With PBEsol on HSE06 geometries, we obtain for Au on Si's site next to interstitial F in diamond cubic Si (Fd-3m) (charge -1, spin 1/2, about Cs symmetry, nucleus: Si with 4 Si at 2.35 to 2.36 Å, 3.79 Å from the atom with the most spin) (remark: a mean over unlike nuclei or directions; sensitive to the k-mesh) an atomic spin population (Voronoi partitioning) of 0.031 electrons.

With r²SCAN on HSE06 geometries, we obtain for boron incorporated on the carbon sublattice in beta-silicon carbide (3C polytype, charge 0, spin 1/2, about C1 symmetry, nucleus: Si with 3 C at 1.88 to 1.91 Å and 1 B at 1.93 Å, 1.93 Å from the atom with the most spin) an atomic spin population (Voronoi partitioning) of 0.013 electrons.

With HSE06, we obtain for an interstitial nitrogen atom in monoclinic hafnium oxide (charge +2, spin 1/2, about C1 symmetry, nucleus: Hf with 7 O at 2.02 to 2.24 Å and 1 N at 2.59 Å, 2.59 Å from the atom with the most spin) an atomic spin population (Voronoi partitioning) of 0.001 electrons and an atomic d spin population ρ_d (PAW sphere) of -0.001 electrons.